Simulation summary

Formula & Space group & Case & Functional & Result \\
\hline
triclinic Cs5NiO2(O2)2 & P-1, No. 2 & - & Boltzmann equation in r²SCAN+U & r2SCAN+U BTE mode-averaged phonon linewidth normalized by frequency at 300 K 9.05 % \\
cubic magnesium nickel oxide (MgNi3O4) & Pm-3m, No. 221 & temperature: 300, grain: 20 & Boltzmann equation in r²SCAN+U & r2SCAN+U BTE mode-averaged phonon linewidth normalized by frequency at 300 K 1.14 %; κC/(κP + κC) at T = 300 K (r2SCAN+U phonon BTE) 0.79 % \\
Ag4NiCo2MnO8 & P2/m & temperature: 300 & Boltzmann equation in r²SCAN+U & r2SCAN+U BTE mode-averaged phonon linewidth normalized by frequency at 300 K 0.65 %; κC/(κP + κC) at T = 300 K (r2SCAN+U phonon BTE) 1.24 % \\
3R-cuprous aluminate & - & temperature: 300 & Boltzmann equation in r²SCAN+U & r2SCAN+U BTE mode-averaged phonon linewidth normalized by frequency at 300 K 1.90 %; κC/(κP + κC) at T = 300 K (r2SCAN+U phonon BTE) 0.00 % \\
orthorhombic copper palladium oxide (Cu2Pd3O5) & Cccm, No. 66 & temperature: 300 & Boltzmann equation in r²SCAN+U & r2SCAN+U BTE mode-averaged phonon linewidth normalized by frequency at 300 K 0.49 %; κC/(κP + κC) at T = 300 K (r2SCAN+U phonon BTE) 1.11 % \\
Fe3O2F4 & P42/mnm & temperature: 300, grain: 50 & Boltzmann equation in r²SCAN+U & r2SCAN+U BTE mode-averaged phonon linewidth normalized by frequency at 300 K 1.76 %; κC/(κP + κC) at T = 300 K (r2SCAN+U phonon BTE) 6.46 % \\
monoclinic potassium sodium nickel oxide (K3NaNi2O4) & C2/m, No. 12 & temperature: 300 & Boltzmann equation in r²SCAN+U & r2SCAN+U BTE mode-averaged phonon linewidth normalized by frequency at 300 K 14.19 % \\
MgNiO2 & I41/amd & temperature: 300 & Boltzmann equation in r²SCAN+U & r2SCAN+U BTE mode-averaged phonon linewidth normalized by frequency at 300 K 1.02 %; κC/(κP + κC) at T = 300 K (r2SCAN+U phonon BTE) 1.27 % \\